Simulation summary

According to MACE-MPA-0 (machine-learned potential), La2PtAl (11-20) (R3m) (9.1 Å thin film) has a surface energy of 0.9 J/m2.
At the GGA-PBEsol level, the (10-11) surface of Au2Sn3 (R-3c) (5.9 Å film) shows a surface energy of 0.5 J/m2.
According to r²SCAN, Mg2Pd3Sn3 (11-20) (P63/mcm) (7.9 Å thin film) has a surface energy of 1.1 J/m2.
At the SG4 level, ordered Hg0.2Zn0.8Te (100) (Imm2) (8.7 Å thin film) (remark: doubtful: it includes the strain energy of another functional's geometry) shows a surface energy of 0.3 J/m2.
According to r²SCAN, CoCu3In6 (11-20) (P3m1) (6.7 Å thin film) has a surface energy of 0.8 J/m2.
At the LDA level, LaSeO3F (010) (P-1) (13.4 Å thin film) (remark: doubtful: it includes the strain energy of another functional's geometry) shows a surface energy of 0.7 J/m2.
At the r²SCAN level, L21 VCo2Ga (110) (6.0 Å thin film) (remark: doubtful) shows a surface energy of 2.5 J/m2.
At the LDA level, the (001) surface of BaCdS2 (Pnma) (20.7 Å film) shows a surface energy of 0.7 J/m2.
According to r²SCAN, Rb2CdF2Cl2 (100) (I4/mmm) (4.6 Å thin film) has a surface energy of 0.3 J/m2.
According to PET-OMat-S (machine-learned potential), the (110) surface of Ti4AuZn (P4/mmm) (8.5 Å film) has a surface energy of 1.8 J/m2.
At the HSE06 level, NbRh8 (001) (I4/mmm) (7.6 Å thin film) (remark: doubtful: it includes the strain energy of another functional's geometry) shows a surface energy of 2.8 J/m2.
According to HSE06, the (311) surface of L12 Ni3Ge (Pm-3m) (4.3 Å film) (remark: doubtful: it includes the strain energy of another functional's geometry) has a surface energy of 2.0 J/m2.
According to BEEF-vdW, ordered In0.8Al0.2Sb (100) (I-4m2) (4.6 Å thin film) (remark: doubtful: it includes the strain energy of another functional's geometry) has a surface energy of 0.4 J/m2.
According to GGA-PBEsol, ordered GaP0.5As0.5 (11-20) (R-3m) (9.8 Å thin film) has a surface energy of 0.8 J/m2.
According to MACE-MPA-0 (machine-learned potential), the (100) surface of Mn2Co3Al (Cmmm) (7.9 Å film) has a surface energy of 2.1 J/m2.
According to HSE06, the (110) surface of SnCoGe (F-43m) (14.5 Å film) (remark: doubtful: it includes the strain energy of another functional's geometry) has a surface energy of 1.1 J/m2.
According to r²SCAN, InAl2PSb2 (11-20) (P3m1) (4.3 Å thin film) has a surface energy of 0.4 J/m2.
At the HSE06 level, Na2ScO6I (11-20) (R-3) (5.5 Å thin film) shows a surface energy of 1.2 J/m2.
At the PET-OMAD-S (machine-learned potential) level, MgSc2Ir (110) (P4/mmm) (17.6 Å thin film) shows a surface energy of 1.1 J/m2.
According to r²SCAN, BaPt2Zn4 (100) (P42/mnm) (7.9 Å thin film) has a surface energy of 1.1 J/m2.
At the LDA level, Nb2W3Mo6 (110) (C2/m) (8.8 Å thin film) (remark: doubtful: it includes the strain energy of another functional's geometry) shows a surface energy of 3.4 J/m2.
According to HSE06, Y6AsN2S2 (110) (C2/m) (5.3 Å thin film) (remark: doubtful: it includes the strain energy of another functional's geometry) has a surface energy of 1.1 J/m2.
At the GGA-PBEsol level, CsKS (100) (P4/nmm) (15.1 Å thin film) shows a surface energy of 0.2 J/m2.
At the GGA-PBEsol level, FeRhS4 (010) (P21/c) (5.5 Å thin film) shows a surface energy of 0.9 J/m2.